According to optPBE-vdW, the Co-Pt-Ni compound CoPt6Ni5 (P4/mmm, #123) has a mean density of states in a window of roughly ±0.4 eV centred on EF of 1.458 states/eV per atom, a spin polarization near EF of -39.64 % and a maximum site-projected spin moment of 1.923 μB.
According to PBEsol, a neutral missing zirconium atom (v_Zr) (site 2 of 3) in zirconium chromium aluminum carbide Zr3CrAl2C2 (P3m1, #156) (32-atom cell, from the pure elements) has a ΔEf of 4.7 eV.
At the rVV10+SOC level, a sheet of UO2F2 shows an E_vac − E_CBM of 7.2 eV.
At the PET-OMat-S (machine-learned potential) level, Bi6O3GeS5 (Cm, #8) (close pair) (remark: doubtful: it includes the strain energy of another functional's geometry) shows an energy change ΔE on forming the pair from isolated defects of -1.244 eV.
According to PBEsol, Mg2Pb2Se3Te (P1, #1) (remark: doubtful: it relaxed to a cell whose proportions differ from the given one's by over 8%) has a formation enthalpy of -0.8 eV atom⁻¹.
At the r²SCAN level, a (110) slab of Mg-Sc-Ru compound MgSc3Ru2 (P4/mmm, #123) (9.1 Å film) shows a WF of 3.9 eV.
At the LDA level, a bromine-on-sulfur substitution (Br_S) in Sc4As2SeS (P2/m, #10) (1 in 4) (remark: doubtful: it includes the strain energy of another functional's geometry) shows a substitutional energy of 1.5 eV.
According to PBEsol, a (001)-oriented film of Ti-Pt compound TiPt4 (about 14 Å thick (on the ordered crystal's own axes), with Ni for the outermost Pt) has a WF of 4.4 eV.